| crystal | symmetry | functional | shear modulus [GPa] | Young's modulus [GPa] |
|---|---|---|---|---|
| Lu3O4F | C2/c | DFT (r2SCAN) | 63 | 160 |
| PaOs3B | Pm-3m | DFT (r2SCAN) | 145 | 373 |
| Zr3Al2 | P4_2/mnm | DFT (r2SCAN) | 69 | 172 |
| 2H-TaTe2 | - | r2SCAN+rVV10 | 23 | 56 |
| Se2S | P2/c | r2SCAN+rVV10 | 9 | 24 |
| ZnHf2S4 | Fd-3m | DFT (r2SCAN) | 32 | 87 |
| TiCrTc2 | Fm-3m | DFT-PBEsol | 120 | 313 |
| AgZnPS4 | I-4 | r2SCAN+rVV10 | 16 | 43 |
| Rb2Mo3O9(SeO3) | P31c | DFT (r2SCAN) | 20 | 51 |
| GeTe3 | P4/mmm | r2SCAN+rVV10 | 17 | 46 |
| Li2Ca3NiO6 | C2/m | DFT (r2SCAN) | 59 | 149 |
| InGeS | R-3m | r2SCAN+rVV10 | 23 | 57 |